Simulation summary

Task: estimate the rMS-RPBEl result for C₁₇H₁₀N₅O₈Se₄ (P-1) (with the lattice vectors of C₁₇H₁₀N₅O₈S₄).
Answer: hole conductivity effective mass (directional harmonic mean) 1.880 mₑ

Task: estimate the MACE-MPA-0 (machine-learned potential) result for LiICl₂ (P6₃/mmc).
Answer: formation enthalpy -1.09 eV/atom

Task: estimate the r2SCAN result for IrCo₃CuAl₃ (P4mm).
Answer: volume 12.4 Å^3/atom

Q: What does r2SCAN give for W₅Ta (P4/mmm) (biaxial ε_∥ = -2%, (001) plane)?
A: The volume is 15.9 Å^3/atom.

Q: What does HSE06 give for CoNiAl₂ (P2₁/m) (with the lattice vectors of CoNiSi₂)?
A: The DOS near E_F (about ±0.2 eV) is 0.446 states/eV per atom.

Task: estimate the vdW-DF2 result for MgHgTe₂ (Pmn2₁) (uniaxial strain ∥ [010]: +1.5%, transverse dimensions constant).
Answer: conduction-band effective mass 0.06 mₑ

Task: estimate the rev-vdW-DF2 result for CuScTe₂ (P-4m2).
Answer: formation enthalpy -0.69 eV/atom

Q: What does PBEsol give for Mg₂Fe₃Ga (R-3m)?
A: The volume is 14.0 Å^3/atom.